aluminum gallium niobium oxide (AlGaNb2O8) in Cm, uniaxial strain ∥ [001]: +1% by DFT-PBEsol (remark: doubtful) => conduction-band effective mass 1.39 m0
BaHfN2O8 in P-3m1 by DFT-r2SCAN => conduction-band effective mass 0.73 m0
beryllium mercury zinc selenide (BeHgZn3Se5) in C2, C2 configuration, 50% heteroatomic pairs by DFT-PBEsol => conduction-band effective mass 0.09 m0
magnesium scandium manganese sulfide (Mg2Sc2MnS6) in C2/m by DFT-r2SCAN => conduction-band effective mass 0.57 m0
Al3GaP4S12Se4 in P1, -1% isotropic strain within the (001) plane by DFT-r2SCAN => conduction-band effective mass 0.78 m0
Be-Co-Ir-Al compound Be8CoIrAl2 in P-4m2 by TASK => conduction-band effective mass 0.36 m0
Cd3Zn5S6Te2 in P3m1 by DFT-r2SCAN => conduction-band effective mass 0.16 m0
InGa7Se7S in P3m1, under 6 GPa by r2SCAN+D3(BJ) => conduction-band effective mass 0.34 m0
Mg2CdZnS4 in P3m1 by TPSS => conduction-band effective mass 0.22 m0
SrPdSb2O6 in R3 by rSCAN => conduction-band effective mass 1.14 m0
rhombohedral lanthanum gallate, +5.4% [0001]/[1-100] shear strain by OFR2 => conduction-band effective mass 0.47 m0
pyrochlore TlTaO3 by DFT-PBEsol => conduction-band effective mass 0.32 m0
MgHgGe2P4 in I-4, +2.4% [001] uniaxial strain, lateral dimensions fixed by PBEsol+D3 => conduction-band effective mass 0.10 m0
strontium calcium titanium oxide (SrCaTi4O10) in P1, -3% isotropic strain within the (100) plane by DFT-r2SCAN => conduction-band effective mass 1.22 m0
barium strontium calcium selenide (BaSrCa2Se8) in P422, with the lattice vectors of BaSrCa2Te8 by DFT-PBEsol => conduction-band effective mass 0.40 m0
strontium manganese oxide (Sr2MnO3) in C2/c, +2% isotropic strain within the (001) plane by DFT-r2SCAN (remark: not the ground state) => conduction-band effective mass 0.40 m0
C24H16N2 in P2_1/c by r2SCAN+D3(BJ) (remark: doubtful) => conduction-band effective mass 3.85 m0
H3PSe4 in Cm by PBEsol+D3(BJ) (remark: doubtful) => conduction-band effective mass 1.28 m0
sodium lithium vanadium sulfide (NaLiV2S4) in P-3m1 by r2SCAN+D3(BJ) => conduction-band effective mass 0.89 m0
hafnium zirconium tin sulfide (HfZrSn2S8) in C2/m, -2.4% isotropic strain within the (001) plane by DFT-r2SCAN => conduction-band effective mass 0.43 m0
PoSe2 in R-3m by r2SCAN+rVV10 => conduction-band effective mass 0.11 m0
ZnAs2Te in R3m, +1% isotropic strain within the (0001) plane by r2SCAN+D4 (remark: doubtful) => conduction-band effective mass 0.24 m0
Sr3Al3Ge2NbO14 in P321 by DFT-PBEsol => conduction-band effective mass 1.29 m0
Pb2CPNIBr in Pm by DFT-r2SCAN => conduction-band effective mass 0.70 m0